rVV10 run on RbKAl2Br8 (rubidium potassium aluminum bromide) [Cmmm] finished: direction-averaged hole mass m_h (harmonic mean) = 2.480 mₑ